Computed values

Rb₂CaZn₂Se₄ (C2/m, No. 12), (010) surface, 8.2 Å film / HSE06 hybrid DFT / calculated band gap: 2.06 eV
MoO₂ (R3m, No. 160), Se_{O} (site 1 of 2), 1 in 24 / DD-r2SCANH / calculated widest gap near the Fermi level: 1.227 eV / calculated gap between filled and empty levels: 1.227 eV
Sr₂AuGe₃ (Fmmm, No. 69), Cd_{Au}, 1 in 4 / r2SCAN+SOC / density of states within about 0.4 eV of the Fermi level: 0.245 states/eV per atom
Hg₄ZnSeTe₄ (I-4, No. 82), Cd_{Hg}, 1 in 12 / rMS-RPBEl (remark: doubtful: it includes the strain energy of another functional's geometry) / substitution energy: -0.53 eV
FrRbMnF6 (F-43m), (110) surface, 6.3 Å film / HISS / ionization energy: 10.21 eV
Ta2Ru5Co (P4/mmm), neutral Ta vacancy (next to 4 Co and 8 Ru), 32-atom cell / r2SCAN+rVV10 (remark: doubtful: the cells may be in different spin or electronic states, so their differences needn't come from the stated change) / density of states within about 0.4 eV of the Fermi level: 1.046 states/eV per atom / net spin moment of the cell: 8.781 μB
Sc₂Ni₂In (P4/mbm, No. 127), (100) surface, 7.1 Å film / DFT (PBEsol) (remark: doubtful) / density of states within about 0.2 eV of the Fermi level: 0.738 states/eV per atom
SrYAgSSe₂ (Cmcm, No. 63), (110) surface, 11.8 Å film / HSE06 hybrid DFT / ionization energy: 5.54 eV
rhombohedral BiFeO₃ (R3c, No. 161), Be_{Fe}, 1 in 8 / PBEsol+DMFT / largest lasting moment of a d shell in the paramagnet: 4.649 μB / largest instantaneous moment of a d shell: 4.683 μB
Ti₄AgZn (P4/mmm, No. 123) / AM05 / volume: 16.1 Å³/atom
MoRu₂Ni (Imm2, No. 44), (100) surface, 8.1 Å film / HISS+SOC / calculated band gap: 0.00 eV
Ag₂CuSbTe₄ (I-42m, No. 121) / DFT (PBEsol) / energy of formation: 0.03 eV/atom
PtNiCu₂Al₆ (Cm, No. 8), (010) surface, 4.1 Å film / MS0 (remark: doubtful: it includes the strain energy of another functional's geometry) / surface energy: 1.54 J/m2
TlSbP₂S₆ (P2₁, No. 4), Se_{S} (site 4 of 6), 1 in 24 / DFT-LDA (remark: doubtful: it includes the strain energy of another functional's geometry) / substitution energy: 0.50 eV
Hf₃Ta₂NbC₆ (P3m1, No. 156), vanadium incorporated on the Ta sublattice (site 1 of 2), 1 in 6 / BLYP (remark: doubtful: it includes the strain energy of another functional's geometry) / substitution energy: 0.70 eV
Hf5S6Se4 (C2/m), I substituting for Se (site 1 of 2), 1 in 12 / PET-OMAD-S+D3(BJ) (machine-learned potential) / substitution energy: -0.21 eV